Computed values

crystal, system, functional, remark, "distance from the H atom to its nearest neighbour, Mo (charge -3) [Å]", displacement of the H atom from the lattice site (charge -3) [Å]
β-molybdenum disilicide, H substitutional on Si, r2SCAN, this charge state isn't settled, 1.86, 1.16